First-principles data

PBE+D4 predicts that a thin (0001)-oriented layer of Ag (silver) (~7 Å thick) has a density of states within about 0.2 eV of the Fermi level of 0.293 states/eV per atom.
DFT-PBEsol gives a thin (110)-oriented layer of Ni (nickel) (~9 Å thick) a density of states within about 0.2 eV of the Fermi level of 1.922 states/eV per atom, a spin polarisation near the Fermi level of -80.76 % and a largest spin moment on one atom of 0.785 μB.
DFT (r2SCAN) gives EuIn2Bi2 in P-3m1 (remark: doubtful) a density of states within about 0.2 eV of the Fermi level of 0.357 states/eV per atom and a spin polarisation near the Fermi level of 24.90 %.
DFT (LDA) predicts that the (001) surface of FeB-type MnB in Pnma (4.1 Å film) (remark: doubtful) has a density of states within about 0.2 eV of the Fermi level of 0.551 states/eV per atom, a spin polarisation near the Fermi level of 44.26 % and a largest spin moment on one atom of 2.482 μB.
DFT-PBE gives a TiMoCo2Si2(1 0 0) slab in Pmn2_1 (3.6 Å slab) a density of states within about 0.2 eV of the Fermi level of 1.221 states/eV per atom.
r2SCAN+SOC gives a SrPtZnGa(11-20) slab in R3m (4.4 Å slab) (remark: doubtful) a density of states within about 0.2 eV of the Fermi level of 0.639 states/eV per atom.
DFT-PBEsol predicts that a (0 0 1)-oriented surface of Mo (molybdenum) in Im-3m (9.4 Å slab) has a density of states within about 0.2 eV of the Fermi level of 1.050 states/eV per atom.
DFT-PBE gives a TiTaC2(11-20) slab in R-3m (9.3 Å slab) a density of states within about 0.2 eV of the Fermi level of 0.372 states/eV per atom.